cubic trinickel silicide in Pm-3m, phosphorus interstitial defect, another low-energy configuration, P with 8 Ni and 2 Si neighbors and 1.01 Å from the closest Ni site of the perfect crystal, host Ni pushed off-site; r2SCAN; net Bader charge of phosphorus: -0.70 e; Bader atomic volume of phosphorus: 12.3 Å3
rutile germanium(IV) oxide, palladium atom occupying a germanium lattice site, charge -1, spin 1/2, about C2h symmetry, nucleus: O with 2 Ge at 1.84 to 1.86 Å and 1 Pd at 1.99 Å, 1.99 Å from the atom with the most spin, mean of 2 alike; DD-PBE0 on HSE06 geometries; ¹⁷O isotropic hyperfine coupling constant: -30.5 MHz; ¹⁷O anisotropic hfi parameter (A∥ − a)/2: -5.39 MHz; CQ(¹⁷O): 8.80 MHz; net spin within the atom's Voronoi cell: 0.028 electrons
zircon-type hafnium(IV) silicate, platinum diffusing interstitially, path: the lowest for long-range travel along one line, charge +2; PBEsol (remark: not checked against measurements); lowest principal value of the migration dipole tensor, P_saddle − ⟨P_ground⟩ with the ground state averaged over its orientations (positive when it dilates the lattice): -3.3 eV; intermediate principal value of the saddle-point elastic dipole tensor relative to the orientation-averaged ground state (positive = expansive): 0.4 eV; maximum eigenvalue of the elastic dipole difference P_saddle − ⟨Pgs⟩, with ⟨ ⟩ the average over orientations (positive = expansive): 2.6 eV
gaseous cyclohexene; binary-encounter-Bethe (BEB) theory on G0W0 levels//ωB97X-D3(BJ) (remark: not checked against measurements); energy of the electron-impact ionisation cross-section maximum: 72 eV
a-SiBCN (8 at.% H, Si28B24N54C8H10 supercell), reaction Si-N + CH3OH → Si-OCH3 + H-N of one molecule with one Si-N bond, a single typical 1.75 Å bond between the attacked Si (bound to 4 N) and the leaving N (bound to 3 Si, angles to the bond 99° and 125°); r2SCAN+rVV10 (remark: not checked against measurements; the glass is a bond-switching model; this glass's gap and easiest reactions may be those of defects); energy of the pre-reaction complex relative to the gas-phase molecule and the bare glass: -0.96 eV
entrance-channel complex of the gas-phase ScBr3 + SiH2Cl2 → ScHBr2 + SiHBrCl2 exchange reaction, in the singlet electronic state; PW6B95-D3(BJ)//ωB97X-D3(BJ) (remark: not checked against measurements); ΔH(298 K) relative to separated reactants: -69.4 kJ mol⁻¹
AlClI3(a) → AlI3(a) + Cl(a) on the Al-terminated (100) face of NiAl; optB88-vdW//rev-vdW-DF2 (remark: this method puts whole depositions too far uphill; an adsorbate has partly split); reaction energy E_rxn, non-interacting separate adsorbates: 0.07 eV
α-aluminum(III) oxide, native oxygen interstitial next to a lanthanum atom occupying an aluminum lattice site, lowest-energy structure taken separately for each charge; HSE06 (remark: the supercell may bias an open shell's anisotropy; not checked against measurements); CTL (+1/0) referenced to the valence band edge, cell volume changed hydrostatically by -1.5%: 1.412 eV; CTL (+1/0) referenced to the valence band edge, cell volume changed hydrostatically by +1.5%: 1.429 eV; (+1/0) charge transition level above the VBM at -2% biaxial strain in the (001) plane: 1.436 eV; (+1/0) charge transition level above the VBM at +2% biaxial strain in the (001) plane: 1.201 eV; (+1/0) charge transition level above the VBM at -1% strain under uniaxial stress along [100], most favorable defect orientation: 1.428 eV; (+1/0) charge transition level above the VBM at +1% strain under uniaxial stress along [100], most favorable defect orientation: 1.367 eV
Sc substituting for one Cu atom in the first layer of the Cu(110) surface; rev-vdW-DF2; signed vertical distance of Sc above the clean slab's top atoms: 0.38 Å; distance of Sc from the ideal lattice position: 0.38 Å; nearest-neighbor Sc–Cu distance: 2.64 Å; Bader effective charge of Sc: 1.34 e; maximum host-atom displacement: 0.06 Å
additional S atom in a-WN, model-averaged, top saddle of the lowest-energy percolating diffusion path; r2SCAN (remark: a learned potential made the glass); sulfur–host closest-approach distance: 2.03 Å; number of nearest neighbors of S: 6.3
a bilayer of PtSSe (S-Pt-Se from the bottom) on PtS2 in AbC AbC stacking, sites lettered from the bottom, anions in capitals, strained to a common lattice; r2SCAN+rVV10 (remark: not checked against measurements); vdW gap d_vdW (atomic plane to atomic plane): 2.672 Å; potential step (top vacuum minus bottom vacuum): 699.5 mV; rigid-layer shear mode frequency: 25.2 1/cm; rigid-layer LBM frequency: 25.0 1/cm; interlayer charge transfer (electrons moved from the lower to the upper layer): 0.82 ×10¹² cm⁻²
rock salt ZnO with Mn on 4.17% of the cation sites, stress-free, one quasi-random Zn46Mn2O48 cell; r2SCAN+rVV10; average AIM (Bader) charge of Zn: 1.33 e; average AIM (Bader) charge of Mn: 1.48 e; average AIM (Bader) charge of O: -1.34 e